Computed values

crystal; system; method; remark; fluorine 1s ionisation energy referred to the adsorbate-free surface's vacuum level after calibration against a single measured line [eV]
amorphous HfO2 with 6.7 OH per nm²; "F atom (bonded to Si; accepting an H bond from O; one of 2 alike) of intact adsorbed SiF4, coverage 0.84 per nm²"; r²SCAN ΔSCF on r²SCAN+rVV10 geometries; "its lab check passed, but had no case like this; one small patch, and a learned potential made the glass"; 689.92
hydrogen-terminated silicon (111) with one hydrogen atom on each outermost silicon atom; "F atom (in ClF, which has no bond to the surface; bonded to Cl) of reacted ClF3 (split into ClF (with no bond to the surface) and 2 × F (on Si)), coverage 0.87 per nm²"; r²SCAN ΔSCF on r²SCAN+rVV10 geometries; "other products may be lower; less sure, as electrons probably drifted into a level that the hole pulls down; a charge-transfer final state, so the main line may lie higher"; 689.53
clean a-InGaZnO4 slab; F atom (bonded to Mo, and to Zn of the surface) of intact adsorbed MoF6, coverage 0.86 per nm²; PBEsol ΔSCF on r²SCAN+rVV10 geometries; "its lab check passed, but had no case like this; one small patch, and a learned potential made the glass; partly dissociated, with a bond stretched by over 18%; a bond of the surface opens"; 690.78
dried a-SiO2 slab with a free OH coverage of 1.4 nm⁻² and strained Si exposed at the surface; "F atom (in C4F6; bonded to C; F-C 1.31 Å; one of 2 alike) of reacted hexafluorobutadiene (inserted into a surface Si-O bond), coverage 0.69 per nm²"; PBEsol ΔSCF on r²SCAN+rVV10 geometries; "its lab check passed, but had no case like this; one small patch, and a learned potential made the glass; the surface is metastable, as it has a lower form; other products may be lower"; 694.14